perovskite MgGeO3 (Pnma)
functional: rev-vdW-DF2
structural energy difference relative to the P4mm form: -209.7 meV per atom

lead hafnate (#87)
functional: GGA-PBEsol
structural energy difference relative to the P4mm form: 73.55 meV per atom